DFT results

r2SCAN meta-GGA gives FePt2 in I41/amd, #141 a magnetic moment of 1.34 Bohr magnetons per atom.

r2SCAN meta-GGA predicts that Tb16GaP15 in Im-3m, #229 (remark: 4f moments left out) has a magnetic moment of 0.00 Bohr magnetons per atom.

r2SCAN meta-GGA gives Ag2Al3 in Immm, #71 a magnetic moment of 0.00 Bohr magnetons per atom.

r2SCAN meta-GGA gives KSrTbWO6 in F-43m (remark: 4f moments left out) a magnetic moment of 0.00 Bohr magnetons per atom.